Computed values

Task: estimate the DFT (r2SCAN) result for Ni2 Pt1 Ta2 (P4/mbm).
Answer: nearest-neighbour Ni–Ni distance 2.37 angstrom, Ta–Ni nearest-neighbor distance 2.48 angstrom and Ni–Pt nearest-neighbor distance 2.61 angstrom

Task: estimate the DFT (r2SCAN) result for Ga1 Pt1 Sm1 (Pnma).
Answer: average QTAIM atomic volume of Sm 18.0 Å^3, average QTAIM atomic volume of Pt 26.3 Å^3 and average QTAIM atomic volume of Ga 16.2 Å^3

Task: estimate the DFT (r2SCAN) result for Mn2NiIn (F-43m).
Answer: real relative permittivity (n² − k²) at 633 nm 3.1 and ε$_2$ at 633 nm 13

Task: estimate the DFT (r2SCAN) result for Lu1 Mo4 Na5 O16 (I4$_1$/a).
Answer: shear modulus μ 24.7 GPa, Young modulus 64.8 GPa, Poisson ratio (ν) 0.31, ρ 4.27 g/cc, K 57.8 GPa and universal elastic anisotropy index 0.23